The (B_C–S_C) defect complex in cubic diamond (carbon) (charge 0, spin 1/2, about Cs symmetry, nucleus: S with 3 C at 1.70 to 1.76 Å and 1 B at 1.72 Å, part of the defect and with the most spin) was studied in HSE06 (remark: the isotropic part lacks core polarization), where its sulfur-33 hyperfine interaction principal value closest to zero equals 50.0 MHz, its ³³S A-tensor eigenvalue with the middle absolute value equals 53.6 MHz and its sulfur-33 hyperfine interaction principal value of greatest magnitude equals 137 MHz.
The (S_O–V_O) defect complex in zincite (zinc oxide) (charge +1, spin 1/2, about Cs symmetry, nucleus: S with 4 Zn at 2.24 to 2.30 Å, part of the defect, 2.24 Å from the atom with the most spin) was studied in HSE06 (remark: this charge is never the stable one; the isotropic part lacks core polarization), where its sulfur-33 hyperfine interaction principal value closest to zero equals 14.3 MHz, its ³³S A-tensor eigenvalue with the middle absolute value equals 14.3 MHz and its sulfur-33 hyperfine interaction principal value of greatest magnitude equals 29.2 MHz.